reaction NbF5(g) + 2 SiCl4(g) + 13/2 H2(g) → NbSi2(s) + 8 HCl(g) + 5 HF(g) by ωB97M(2) with measured sublimation enthalpies and rev-vdW-DF2's formation energy of the solid (remark: the same calculation in ωB97M-V missed its lab check) → heat of reaction at 298 K (ΔH) 8.25 eV
pristine Ru(0001), O atom (bonded to C, and to Ru of the surface; one of 2 alike) of intact adsorbed RuCpEt(CO)2, at a coverage of 0.99/nm² by PBEsol ΔSCF on r2SCAN+rVV10 geometries (remark: its lab check passed, but had no case like this; at best metastable, as a reacted form is lower) → O 1s BE (vs. E_F, one-point calibration to experiment) 531.00 eV
Mo(C6H6)2(g) + Si2H6(g) → MoSi2(s) + 2 C6H6(g) + 3 H2(g) by CCSD(T) with measured sublimation enthalpies and rev-vdW-DF2's formation energy of the solid → heat of reaction at 298 K (ΔH) -3.79 eV
aqueous cleavage of the B-O bond of [B(OH)F2-OSiH3]⁻ (a cluster model of borosilicate glass) by acid hydrolysis with H3O⁺, dissociative reaction path, 1 M etchant, 3 added explicit waters by r2SCAN-D4/SMD//B3LYP-D4 (remark: this method missed its lab check) → complexation free energy at 25 °C (reactant complex minus separated reactants) -1.9 kJ mol⁻¹, Gibbs energy of the first transition state relative to the separated reactants (B-O breaks, 25 °C) 48.4 kJ/mol, free-energy change at 25 °C from the separated reactants to the intermediate with the bond broken and the site left vacant 42.5 kJ mol⁻¹, Gibbs free energy of the product complex relative to the separated reactants at 25 °C 7.4 kJ mol⁻¹